Computed values

Fe7Al3 (R-3m) was studied in r²SCAN+rVV10, where its total magnetic moment per atom equals 1.69 Bohr magnetons per atom.
Fe8Si (I4/mmm) was studied in r2SCAN meta-GGA, where its total magnetic moment per atom equals 2.26 Bohr magnetons per atom.
strontium pyrotantalate (Cmcm) was studied in r²SCANh, where its total magnetic moment per atom equals 0.00 Bohr magnetons per atom.
Within r2SCAN meta-GGA, Sc8C3N (R-3m) is found to have a total magnetic moment per atom of 0.00 Bohr magnetons per atom.
K2CuVS4 (Fddd) was studied in r2SCAN meta-GGA, where its total magnetic moment per atom equals 0.00 Bohr magnetons per atom.
Within r2SCAN meta-GGA, Mg2OS (Pmmn) is found to have a total magnetic moment per atom of 0.00 Bohr magnetons per atom.
YInS3 (P2_1/m) was studied in r2SCAN meta-GGA, where its total magnetic moment per atom equals 0.00 Bohr magnetons per atom.
CdI2-type MgBr2 (P-3m1) was studied in HSE06+D3, where its total magnetic moment per atom equals 0.00 Bohr magnetons per atom.
Cu2ZnSiTeS3 (P1) was studied in r²SCAN+rVV10, where its total magnetic moment per atom equals 0.00 Bohr magnetons per atom.
Within r²SCAN+rVV10, CsInI2 (P2_1/c) is found to have a total magnetic moment per atom of 0.00 Bohr magnetons per atom.
Sr6MgSn(BO3)6 (R-3) was studied in r2SCAN meta-GGA, where its total magnetic moment per atom equals 0.00 Bohr magnetons per atom.
Y3Rh2Au3 (P-62m) was studied in r2SCAN meta-GGA, where its total magnetic moment per atom equals 0.00 Bohr magnetons per atom.
Sr6CaSn(BO3)6 (R-3) was studied in HSE06 hybrid DFT, where its total magnetic moment per atom equals 0.00 Bohr magnetons per atom.
CsAg3Te3 (Pm-3n) was studied in r2SCAN meta-GGA, where its total magnetic moment per atom equals 0.00 Bohr magnetons per atom.
half-Heusler MgNiSb was studied in DFT (PBEsol), where its total magnetic moment per atom equals 0.00 Bohr magnetons per atom.
Within HSE06 hybrid DFT, Ag2ZnIn2S5 (Cm) is found to have a total magnetic moment per atom of 0.00 Bohr magnetons per atom.
ZrSnO4 (P2/c) was studied in HSE06+D3, where its total magnetic moment per atom equals 0.00 Bohr magnetons per atom.
Within r2SCAN meta-GGA, La2BiN (P4/nmm) is found to have a total magnetic moment per atom of 0.00 Bohr magnetons per atom.
copper zinc silicon selenide (Pmn2_1) was studied in HSE06+D3, where its total magnetic moment per atom equals 0.00 Bohr magnetons per atom.
Cu2HgSiSe3S (Cm) was studied in r2SCAN meta-GGA, where its total magnetic moment per atom equals 0.00 Bohr magnetons per atom.
AuTl2Bi (Cmcm) was studied in r²SCAN+rVV10, where its total magnetic moment per atom equals 0.00 Bohr magnetons per atom.
Within r2SCAN meta-GGA, Cu5Au6In (P2/m) is found to have a total magnetic moment per atom of 0.00 Bohr magnetons per atom.
Within r2SCAN meta-GGA, Sc2HfO5 (Pnma) is found to have a total magnetic moment per atom of 0.00 Bohr magnetons per atom.
SrCdSnSe4 (Ama2) was studied in r²SCAN+rVV10, where its total magnetic moment per atom equals 0.00 Bohr magnetons per atom.